r2SCAN+rVV10 shifted to the HSE06 gap run on C12H11NO6 (P-1) finished: refractive index extrapolated to infinite wavelength = 1.84, optical permittivity ε_opt = 3.37, n at 589 nm = 1.96, optical birefringence (λ → ∞) = 0.555, optical birefringence at 589 nm = 0.783, lowest photon energy with direct absorption coefficient α_dir ≥ 1 μm⁻¹ = 3.16 eV
r2SCAN+rVV10 shifted to the HSE06 gap run on C14H12F2MgO6 (P21/c) finished: refractive index extrapolated to infinite wavelength = 1.70, optical permittivity ε_opt = 2.90, n at 589 nm = 1.75, optical birefringence (λ → ∞) = 0.379, optical birefringence at 589 nm = 0.430, Abbe number = 23
r2SCAN shifted to the HSE06 gap + SOC run on Bi2 Cl1 S4 Y1 (C2/m) finished: refractive index extrapolated to infinite wavelength = 2.94, optical permittivity ε_opt = 8.62, n at 589 nm = 3.34, optical birefringence (λ → ∞) = 0.187, optical birefringence at 589 nm = 0.283, lowest photon energy with direct absorption coefficient α_dir ≥ 1 μm⁻¹ = 2.39 eV
r2SCAN+rVV10 shifted to the HSE06 gap run on C16H14CuIN2S3 (P-1) finished: refractive index extrapolated to infinite wavelength = 1.91, optical permittivity ε_opt = 3.64, n at 589 nm = 1.98, optical birefringence (λ → ∞) = 0.182, optical birefringence at 589 nm = 0.236, Abbe number = 14
r2SCAN+rVV10 shifted to the HSE06 gap run on Ba4 Sb4 Se11 (Pnnm) finished: refractive index extrapolated to infinite wavelength = 3.07, optical permittivity ε_opt = 9.41, n at 589 nm = 3.83, optical birefringence (λ → ∞) = 0.253, optical birefringence at 589 nm = 0.660, lowest photon energy with direct absorption coefficient α_dir ≥ 1 μm⁻¹ = 1.73 eV
r2SCAN+U shifted to the HSE06 gap run on Al1 F6 Fe1 In1 (C2) finished: refractive index extrapolated to infinite wavelength = 1.57, optical permittivity ε_opt = 2.48, n at 589 nm = 1.61, optical birefringence (λ → ∞) = 0.015, optical birefringence at 589 nm = 0.022, Abbe number = 26
r2SCAN+rVV10 shifted to the HSE06 gap run on Tl2SrBe2F8 (C2) finished: refractive index extrapolated to infinite wavelength = 1.68, optical permittivity ε_opt = 2.81, n at 589 nm = 1.70, optical birefringence (λ → ∞) = 0.029, optical birefringence at 589 nm = 0.036, Abbe number = 37
r2SCAN+rVV10 shifted to the HSE06 gap run on C22H36MnN6O12 (P-1) finished: refractive index extrapolated to infinite wavelength = 1.63, optical permittivity ε_opt = 2.67, n at 589 nm = 1.66, optical birefringence (λ → ∞) = 0.247, optical birefringence at 589 nm = 0.269, Abbe number = 41